Calculated properties

transition-state theory on rev-vdW-DF2//r2SCAN+rVV10 predicts that the reaction GeCl2(g) + H* → GeHCl2* (insertion in a surface bond) at a surface Ge atom next to Si on H-passivated Si(001)-2×1 (computational cell spanning 2.36 nm^2) (remark: not checked against measurements) has a log_10 k(800 °C) for barrier crossing by the adsorbed reactant (k in s⁻¹) of 6.8 and a log_10 k(1000 °C) for barrier crossing by the adsorbed reactant (k in s⁻¹) of 7.7.
transition-state theory on HSE06-D3(BJ)//r2SCAN+rVV10 with a ωB97M-V cluster correction gives the reaction Cl* + H* → HCl(g) (recombinative desorption) at neighbouring atoms of two dimers in one row (Si-Cl and Si-H) on otherwise H-covered Si(001)-2×1 under −3.0% in-plane strain (2.22 nm² simulation cell) (remark: r2SCAN+rVV10 missed its lab check on barriers; a state with two lone dangling bonds may have a lower, spin-polarized form; the products lie above the transition state; the saddle may be that of another motion) a log10 of the rate constant in s⁻¹ at 400 °C of -8.8, a log10 of the rate constant in s⁻¹ at 600 °C of -3.4, a log10 of the rate constant in s⁻¹ at 800 °C of 0.0 and a log10 of the rate constant in s⁻¹ at 1000 °C of 2.3.
transition-state theory on RPBE//r2SCAN+rVV10 predicts that the etch step (*O)2Si(OH)2 + H2O(g) + H2O(g) → (*O)Si(OH)3 + *OH + H2O(g) (H2O breaking the Si-O back bond, with a second H2O as the proton's relay; once the site has reacted with 1 H2O) on OH-covered SiO2 (101) surface (α-cristobalite model) with 4.9 (Si-O)3Si-OH groups per nm² (in-plane supercell area: 1.63 nm2) (remark: r2SCAN+rVV10 missed its lab check on barriers; a higher saddle may lie on the way) has a base-10 logarithm of the forward rate constant in s⁻¹ at 25 °C, with the adsorbed state as the initial state of -13.4, a base-10 logarithm of the forward rate constant in s⁻¹ at 250 °C, with the adsorbed state as the initial state of -2.6 and a base-10 logarithm of the forward rate constant in s⁻¹ at 600 °C, with the adsorbed state as the initial state of 3.1.